Simulation summary

Task: estimate the DFT-HSE06 result for sodium lithium sulfide (NaLiS) in P4/nmm.
Answer: formation energy from the elements -1.3 eV per atom

Task: estimate the DFT-PBEsol result for the Nb-Mn compound Nb8Mn in I4/mmm.
Answer: bulk modulus K 191 GPa

Q: What does DFT-HSE06 give for calcium gold silver germanide (CaAuAgGe2) in I-4m2 (on the lattice of CaAuCuGe2)?
A: The calculated energy gap is 0.0 eV.

Q: What does GFN1-xTB (tight binding) give for SiGe7 in P3m1 (remark: doubtful: the gap is so narrow that the bands may be crossed or inverted)?
A: The calculated energy gap is 0.1 eV.